DFT results

Q: What does r2SCAN give for an O vacancy in amorphous InGaZnO4 of low density (5.24 g/cm³) (168-atom sample no. 4, Fermi level at the conduction band minimum, against ½O2) (remark: a learned potential made the glass; not checked against measurements)?
A: The E_f + Em (lowest formation energy, long-range migration barrier), q = +2 is 3.65 eV.

Q: What does PBEsol give for wurtzite-structure GaN with 4.17% of its cation sites occupied by Sb (σ = 0, single SQS configuration, Ga46Sb2N48) (remark: not checked against measurements)?
A: The unit-cell parameter a is 3.199 Å and the c lattice parameter is 5.231 Å.

Task: estimate the optB88-vdW//r2SCAN+rVV10 result for tetrakis(dimethylamido)hafnium adsorbed on a full inhibitor layer of 1,2,4-triazole (bound by triazole + NH2* → C2H2N3* + NH3; 3.4 per nm²) on amorphous Si3N4 with 4.3×10¹⁴ cm⁻² NH2 and 4.3×10¹⁴ cm⁻² NH (in-plane cell area 1.16 nm²) (remark: not checked against measurements; one patch of a glass that a learned potential made; the slab has a lower form).
Answer: molecular adsorption energy (negative if bound) -1.35 eV

Task: estimate the ωB97X-D3(BJ) result for gaseous SiHFBr⁻ (singlet, anion of: bromofluorosilyl radical).
Answer: mode 1 harmonic frequency (6 modes sorted low to high) 176 cm^-1, mode 2 harmonic frequency (6 modes sorted low to high) 312 cm^-1, mode 3 harmonic frequency (6 modes sorted low to high) 711 cm^-1, mode 4 harmonic frequency (6 modes sorted low to high) 719 cm^-1, mode 5 harmonic frequency (6 modes sorted low to high) 831 cm^-1 and mode 6 harmonic frequency (6 modes sorted low to high) 1910 cm^-1

Task: estimate the r2SCAN+rVV10 result for Si(OEt)4 adsorbed on bare Si(100), with buckled dimers (p(2×2)) (coverage 0.85 per nm², reacted: split into SiC6H15O3 (on Si) and C2H5O (on Si), 1 Si-O and 1 C-H bonds opened and 1 Si-H bond formed) (remark: this method missed its lab check; other products may be lower).
Answer: energy change on reactive adsorption of the gas-phase molecule (negative if exothermic) -2.34 eV

Q: What does r2SCAN+rVV10 give for diethylzinc adsorbed on a full inhibitor layer of aniline (bound by aniline → C6H6N* + ½ H2; 2.6 per nm²) on bare Mo(110) (1.54 nm² cell) (remark: not checked against measurements)?
A: The molecular adsorption energy (negative if bound) is -0.65 eV.

Q: What does PBEsol give for N impurity at the Σ7 (321)[-111] symmetric tilt grain boundary of face-centered cubic Rh (areal solute density 1/0.81 nm⁻²) (remark: only its sign in r2SCAN was checked against measurements)?
A: The Rice-Wang embrittlement energy per solute atom, signed negative for embrittlers and positive for cohesion enhancers, solute not redistributed after cleavage is -1.26 eV.

Q: What does optB86b-vdW on r2SCAN geometries give for a cobalt atom occupying a carbon lattice site in Mo2C (Pbcn) (rich conditions defined by equilibrium with the elemental solids or by vacancy formation energies falling to zero, other intermetallic or compound phases disregarded) (remark: not checked against measurements)?
A: The solution energy of Co under Mo-rich conditions, relative to bulk Co is 3.29 eV and the solution energy of Co under C-rich conditions, relative to bulk Co is 3.85 eV.

Task: estimate the r2SCAN+rVV10//rev-vdW-DF2 result for the reaction PhEt* + O* → cyclo[C(CHCH3)CHCHCHCHCH]* + OH* on Ru(0001) (PhEt: ethylbenzene) (remark: the same calculation in rev-vdW-DF2 missed its lab check; a lower path, on which other bonds change too, may exist).
Answer: ΔE‡ from the separately adsorbed reactants 1.57 eV

Q: What does HSE06-D3(BJ)//r2SCAN+rVV10 give for the reaction Al(NH3)* + NH3(g) → Al(NH3)2* at a top Al atom (originally bonded to 3 F and 3 O) on fluorinated α-Al2O3(0001), with 10.2 F per nm² (in a rebuilt form of the surface, 1.37 nm² cell) (remark: not checked against measurements; a state may be metastable; the starting site has a lower form; the surface has many rebuilt forms, and lower ones may exist)?
A: The ΔE_rxn for the ligand-uptake step is -1.02 eV.

Q: What does r2SCAN give for an O vacancy holding one H (charge 0; as H on metal; the missing O was bonded to 1 Ga and 3 Zn; nearest metals Zn at 1.7 Å, Zn at 1.9 Å, Zn at 2.3 Å, Ga at 2.7 Å and Zn at 3.3 Å) in amorphous Ga-Zn oxide (Ga:Zn = 1:2) (remark: not checked against measurements; a learned potential made the glass; this form is never the stable one in HSE06)?
A: The overall ESR hyperfine broadening from In, Ga and H nuclei (standard deviation σ) is 91.7 mT, the square root of the second central moment of the full EPR spectrum due to In, Ga and H hyperfine interactions without the nucleus contributing most is 0.9 mT and the spin participation ratio (as a fraction of a cell of about 160 atoms) is 0.047.

Task: estimate the HSE06 result for an O atom (bonded to 2 Si at 1.67 to 1.71 Å and 2 Hf at 2.47 to 2.52 Å; 0.3 Å into the amorphous SiO2 from the interface) in a stack of orthorhombic HfO2(100) on amorphous SiO2 (remark: one small model of the interface).
Answer: IAO atomic charge of oxygen in the electronic ground state -0.87 e

Task: estimate the PBEsol ΔSCF on r2SCAN geometries result for a boron atom occupying a gallium lattice site in wurtzite GaN (charge 0, atom: N with 1 B at 1.66 Å and 3 Ga at 2.00 Å, 1.7 Å from the defect) (remark: such values missed their lab check).
Answer: N 1s BE shift vs. pristine crystal 0.20 eV

Task: estimate the scalar-relativistic CCSD(T) result for an isolated neutral V–Cr atom pair (pair energy minus the sum of the isolated-atom energies, lowest state found) (remark: not checked against measurements; less sure, as one determinant describes the pair poorly).
Answer: two-body interaction energy at 1.3 Å separation 4.998 eV, two-body interaction energy at 1.4 Å separation 1.358 eV, two-body interaction energy at 1.5 Å separation 0.235 eV and two-body interaction energy at 1.6 Å separation -0.857 eV

Q: What does transition-state theory on rev-vdW-DF2//r2SCAN+rVV10 give for the reaction Hf(NMe2)4 → HfC8H24N4(H)* (in which the surface's O-H bond parts, with what it took from the surface in brackets; Hf(NMe2)4 = tetrakis(dimethylamido)hafnium) at a full inhibitor layer of butylphosphonic acid (bound by BuPO3H2 + OH* → PC4H10O3* + H2O; 3.3 per nm²), less one molecule per cell, on a-HfO2 with a surface OH coverage of 6.7 per nm² (A = 1.19 nm², P = 10 Pa) (remark: not checked against measurements; from a constrained structure, not a true saddle; one patch of a glass that a learned potential made; the product can fall back, so it assumes a further step that takes 1 s; with estimated vibrations)?
A: The log10 of the site-normalized net reaction rate in s⁻¹ at 150 °C, with competing channels neglected is -5.2, the log10 of the site-normalized net reaction rate in s⁻¹ at 250 °C, with competing channels neglected is -8.2 and the log10 of the site-normalized net reaction rate in s⁻¹ at 350 °C, with competing channels neglected is -10.2.

Q: What does PBE0-D3(BJ)//ωB97X-D3(BJ) give for the gas-phase dissociative electron attachment e⁻ + TiCl(NMe2) → Ti(NMe2) + Cl⁻ (remark: not checked against measurements; a ground state's spin is unsure)?
A: The 0 K thermochemical limit for the reaction is 1.55 eV.